Calculated properties

Ta2WCrN2 (P4mm) / PBEsol / volume: 12 Å³ per atom
CuAlF₄ (Cmmm, #65) / SevenNet-l3i5 (machine-learned potential) (remark: without LO-TO splitting) / highest zone-center phonon frequency: 592 cm⁻¹
YGa₄N₅ (C2/m, #12) / PBEsol / shear modulus (Hill average): 101.2 GPa / Young's modulus (Hill average): 257.4 GPa / Poisson's ratio (Hill average): 0.272 / longitudinal speed of sound in a polycrystal: 6.827 km/s / transverse speed of sound in a polycrystal: 3.819 km/s
Sn₃Se₂Te (P3̄m1, #164), +1.5% biaxial (0001) strain at constant perpendicular cell length / PBEsol / energy relative to the unstrained cell: 3.993 meV/atom / mean in-plane stress, positive in tension: 1.675 GPa
ordered Mg₀.₅Zn₀.₅O (R3m, #160) / LDA (remark: without LO-TO splitting) / highest zone-center phonon frequency: 632 cm⁻¹
PdNiSi₂ (Pmm2, #25), [001] axis strained uniaxially by -0.75% / PET-OMat-S (machine-learned potential) (remark: doubtful) / volume: 13 Å³ per atom
AgBiO₂ (Pmc2₁, #26) / PBE / lattice constant a: 4.617 Å / lattice constant b: 5.976 Å / lattice constant c: 4.882 Å / density: 8.602 g/cm³ / mean distance to the nearest neighbour: 2.274 Å
CuGaSe₂ (P4/mmm, #123), [001] axis strained uniaxially by +3% / PBEsol / lattice constant a: 3.683 Å / lattice constant c: 5.320 Å / density: 6.700 g/cm³ / mean distance to the nearest neighbour: 2.605 Å / shortest distance from Cu to its first shell of neighbours: 2.605 Å / longest distance from Cu to its first shell of neighbours: 2.660 Å [measured: unstrained CuGaSe2 (chalcopyrite, I-42d): density 5.57 g/cm³ (298 K)]
TiCoGe (P6̄2m, #189), (0001) in-plane biaxial strain of +1.5% / MACE-MPA-0 (machine-learned potential) / energy relative to the unstrained cell: 3.252 meV/atom / mean in-plane stress, positive in tension: 2.365 GPa
LaBiAl₂O₆ (I4̄2m, #121), (001) in-plane biaxial strain of +1.2% / r2SCAN / strain normal to the (001) plane: -0.987 %
InGaTe2 (P63mc) / PET-OMAD-S+D3(BJ) (machine-learned potential) (remark: without LO-TO splitting) / highest zone-center phonon frequency: 250 cm⁻¹
ordered Ge₀.₂₅Si₀.₇₅O₂ (Immm, #71), [010] axis strained uniaxially by -3% / PET-OMat-S (machine-learned potential) / volume: 8 Å³ per atom